First-principles data

At the HISS+SOC level, Mg4SSe2Te (space group R3m) shows a theoretical energy band gap of 2.42 eV.